According to r²SCAN + T-matrix and Boltzmann transport, a Mo dopant on an Al site in zincblende AlSb (RTA at 300 K, q = +1, S = 2/2, n_def = 1×10²⁰ cm⁻³, without phonon–carrier scattering) (remark: this method missed its lab check on dopants that give free carriers; the defect's scattering is probably a little low; leaves out scattering by the defect's spin or reorientation) has a frequency below which phonons carry 50% of the heat of 1.2 THz and a phonon mean free path Λ corresponding to a normalized cumulative thermal conductivity of 50% of 260 nm.
At the ωB97X-D3(BJ) level, the transition state of the oxygen-transfer reaction Ir(CH₂CHCH₂)(CO)₂ + N₂O → IrO(CH₂CHCH₂)(CO)₂ + N₂ in the gas phase (spin multiplicity 1, reaction step 1/2) shows an abs(ν_imag) of 716 cm⁻¹, a length of the additional Ir-N bond between the two reactants of 3.87 Å, a Mayer bond index of the additional Ir–N bond joining the two reactants of 0.13 and a Hirshfeld partial charge summed over the first reactant's atoms of 0.21 e.
According to HSE06 ΔSCF on r²SCAN geometries, a Zn atom (neighbours O at 1.92, 1.94, 2.01 and 2.05 Å; nearest metal Zn at 2.90 Å) in amorphous In-Ga-Zn oxide (In:Ga:Zn = 1:1:4) (defect-free, quenched sample 5) (remark: not checked against measurements; a learned potential made the glass) has a core-electron binding energy shift ΔCEBE of Zn 2p from the Zn mean in the defect-free film of -0.07 eV.
According to harmonic transition-state theory on rev-vdW-DF2, the reaction Rh(CH2CHCH2)3* → Rh(CH2CHCH2)2* + CH2CHCH2* on Rh(111) precovered with 7.6 CO per nm² (1.57 nm² cell) (remark: this method missed its lab check on clean surfaces' barriers; an adsorbed state may be short-lived; the path may rise further; only an estimate, as no saddle converged; may be too fast, as any rise to the separated fragments isn't counted) has a log10(k_f/s⁻¹) at 200 °C of 9.4, a log10(k_f/s⁻¹) at 300 °C of 9.9 and a log10(k_f/s⁻¹) at 400 °C of 10.3.
At the r2SCAN level, the complex formed by a B dopant on a Si site and an interstitial O atom in zincblende Si₀.₅Ge₀.₅ (space group F4̄3m) (an ordered alloy, charge -1, C1 but nearly Cs symmetry, local vibrational mode: the 4th highest of 6) (remark: the structure may be metastable in r2SCAN) shows a ¹¹B→¹⁰B isotope shift of the harmonic frequency for the defect's B atom of 24.3 cm⁻¹.
At the optB88-vdW//rev-vdW-DF2 level, the reaction H₂O* → OH* + H* on Ru(0001) precovered with 0.6 p-cymene per nm² (1.59 nm² cell, cymene: p-cymene) (remark: the same calculation in rev-vdW-DF2 missed its lab check on clean surfaces' barriers) shows an E_a from the adsorbed reactant of 0.65 eV and a reverse reaction barrier with respect to separately adsorbed products of 1.11 eV.
At the HSE06//r²SCAN+rVV10 level, the removal of one surface atom as GeBr4(g) on Ge(110), with one H on each top Ge atom, after replacing 8.8 H per nm² by Br (1.36 nm² cell) (remark: not checked against measurements; a rebuilt layer, which a real surface needn't reach; an upper bound) shows an energy cost of removal at the easiest site found, with any ligands abstracted from the surface of 2.61 eV.
According to binary-encounter-Bethe (BEB) theory on G0W0 levels//ωB97X-D3(BJ), gaseous InCl3(PMe3) (name: trichloro(trimethylphosphine)indium) (remark: not checked against measurements) has a 12 eV total electron ionisation (EI) cross-section of 0.925 Å², a 15 eV total electron ionisation (EI) cross-section of 4.32 Å², a 20 eV total electron ionisation (EI) cross-section of 10.6 Å², a 30 eV total electron ionisation (EI) cross-section of 19.2 Å², a 50 eV total electron ionisation (EI) cross-section of 26.0 Å² and a 70 eV total electron ionisation (EI) cross-section of 27.2 Å².
At the LDA level, anatase-phase TiO₂ in which 1 Zn and 2 Sb replace Ti atoms in a cell of 16 formula units (minimum-energy configuration among those examined, no residual stress, sp. gr. C2, anatase parent-cell axes (a ≤ b), monodomain at constant strain and 0 K) (remark: the same calculation in r2SCAN+rVV10 missed its lab check) shows a differential permittivity along b averaged over fields from −1 to +1 MV/cm of 40.8, an induced polarisation along the b axis at 1 MV/cm, in the stiffer sense of 3.52 μC cm⁻², a b-axis energy storage density (ESD) at 1 MV/cm in the stiffer sense of 1.75 J/cm³, a field-induced polarization at 1 MV/cm along b in the softer sense of 3.54 μC cm⁻² and a stored energy density at 1 MV/cm along the b axis for the softer field polarity of 1.77 J/cm³.
According to rev-vdW-DF2, PF₃ adsorbed on the Al-terminated NiAl(100) surface (remark: this method missed its lab check) has an adsorption energy ΔE_ads (exothermic negative) of -2.34 eV and a formation energy w.r.t. HF(g) + PH₃(g) + H₂(g) of -3.74 eV.
According to RPBE//rev-vdW-DF2, the reaction Ir(MeCp)(chd)* → Ir(MeCp)* + chd* on Ir(211) precovered with 7.7 NH per nm² (1.82 nm² cell, chd: 1,3-cyclohexadiene) (remark: the barrier may be far too high, as the path may not begin at the reactant's lowest pose; a lower path may have been missed; DFT didn't follow the whole path) has an apparent activation barrier, referenced to the gas-phase reactant of 3.18 eV.
According to r²SCAN on r²SCAN+rVV10 geometries, a Pt atom (bonded to 7 C) of intact adsorbed Pt(MeCp)Me3 on adsorbate-free Co (0001) facet (θ = 1.19 nm⁻²) (remark: at best metastable, as a reacted form is lower) has a Bader atomic charge q(Pt) in the electronic ground state of 0.48 e.
At the r2SCAN level, a Sr dopant on a Ta site in ferroelectric LiTaO₃ (space group R3c) (remark: this charge state isn't settled) shows a nearest-neighbour Sr–O distance, charge state -3 of 2.27 Å and an off-centre displacement of the Sr atom at charge -3 of 0.16 Å.
According to DD-PBE0 on HSE06 geometries, Fe on Mg's site in MgO (space group Fm-3m) (charge +2, spin 2, about D4h symmetry, nucleus: Mg with 6 O at 2.06 to 2.14 Å, 3.01 Å from the atom with the most spin, mean of 4 alike) has an e²qQ/h for ²⁵Mg of -2.41 MHz and a spin-up minus spin-down electron count in the atom's Voronoi cell of 0.002 electrons.
According to LAK on r²SCAN geometries, an O atom (bonded to 1 In, 1 Ga and 1 Zn; 2.38 Å from the defect) at an O vacancy with one H 2.5 Å away (charge -1; as H on metal; the missing O was bonded to 2 In, 1 Ga and 1 Zn; the metals nearest to the vacant site are In at 1.6 Å, Ga at 1.7 Å, Zn at 2.3 Å, In at 2.6 Å and In at 3.5 Å) in amorphous In-Ga-Zn oxide (In:Ga:Zn = 2:3:1) (remark: such values missed their lab check; a learned potential made the glass; metals trap two of the electrons, and in HSE06 such forms are almost never as stable as charge +1) has a C_Q(¹⁷O) of 4.78 MHz.
At the HSE06 level, Al on Si's site next to B on Si's site in 3C-SiC (space group F-43m) (3C polytype, charge -1, spin 1/2, about Cs symmetry, nucleus: C with 4 Si at 1.88 to 1.89 Å, 2.97 Å from the atom with the most spin, mean of 2 alike) shows an A_iso(¹³C) of 7.07 MHz, a b(¹³C) (where A∥ = a + 2b) of 4.43 MHz, a spin-up minus spin-down electron count in the atom's Voronoi cell of 0.039 electrons, a s contribution to the site's PAW-sphere spin magnetisation of 0.002 electrons and an atomic p spin population ρ_p (PAW sphere) of 0.024 electrons.